Computed values

crystal & symmetry & case & functional & remark & transverse orbital magnetoresistance Δρ/ρ at Bλ = 100 T nm (averaged over three axes) [%] & transverse orbital magnetoresistance Δρ/ρ at Bλ = 1000 T nm (averaged over three axes) [%] & orbital LMR at B × MFP = 100 T nm (mean of three axes) [%] & orbital LMR at B × MFP = 1000 T nm (mean of three axes) [%] \\
\hline
RbAg$_{5}$Se$_{3}$ & P4/nbm & at the r2SCAN equilibrium geometry & LAK + Boltzmann transport with a constant mean free path & not checked against measurements; its Fermi surface is small, so slight doping could change this greatly & 3.7 & 180 & 0.58 & 8.7 \\
La$_{7}$Os$_{4}$C$_{9}$ & C2/m & r2SCAN-optimized geometry with lattice parameters b < c < a & r²SCAN + Boltzmann transport with a constant mean free path & not checked against measurements & 2.0 & 48 & 1.0 & 31 \\
Y$_{2}$B$_{3}$C$_{2}$ & Cmmm & DFT-r2SCAN optimised structure, a$_{0}$ < c$_{0}$ < b$_{0}$ & r²SCAN + Boltzmann transport with a constant mean free path & not checked against measurements & 0.92 & 32 & 0.49 & 11 \\
Ca$_{5}$Pt$_{3}$ & I4/mcm & at the r2SCAN equilibrium geometry & PBEsol + Boltzmann transport with a constant mean free path & not checked against measurements & 2.9 & 85 & 1.2 & 26 \\
Mo$_{2}$OsB$_{2}$ & Pnnm & r2SCAN cell and atomic positions, with b > a > c & r²SCAN + spin-orbit coupling + Boltzmann transport with a constant mean free path & not checked against measurements & 4.0 & 88 & 1.5 & 23 \\
B2 LiHg & - & at the r2SCAN equilibrium geometry & r²SCAN + Boltzmann transport with a constant mean free path & not checked against measurements & 0.39 & 17 & 0.15 & 5.8 \\
CaPd$_{2}$Al$_{3}$ & P6/mmm & at the r2SCAN equilibrium geometry & r²SCAN + Boltzmann transport with a constant mean free path & not checked against measurements & 7.9 & 130 & 3.3 & 37 \\
SrNi$_{3}$Ge$_{2}$ & P6$_{3}$/mmc & at the r2SCAN equilibrium geometry & r²SCAN + spin-orbit coupling + Boltzmann transport with a constant mean free path & not checked against measurements & 2.5 & 59 & 1.0 & 8.8 \\
Na$_{3}$Hg$_{2}$ & P4$_{2}$/mnm & at the r2SCAN equilibrium geometry & HSE06 + Boltzmann transport with a constant mean free path & not checked against measurements & 5.8 & 96 & 3.3 & 34 \\
Li$_{2}$Sr$_{3}$ & P4$_{2}$/mnm & at the r2SCAN equilibrium geometry & PBEsol + Boltzmann transport with a constant mean free path & not checked against measurements; the structure isn't fully relaxed & 8.8 & 140 & 5.1 & 50 \\
SrIn$_{4}$ & I4/mmm & at the r2SCAN equilibrium geometry & r²SCAN + Boltzmann transport with a constant mean free path & not checked against measurements & 6.1 & 94 & 3.3 & 37 \\
HfNi$_{3}$ & P6$_{3}$/mmc & at the r2SCAN equilibrium geometry & PBEsol + Boltzmann transport with a constant mean free path & not checked against measurements & 1.4 & 52 & 0.41 & 8.9 \\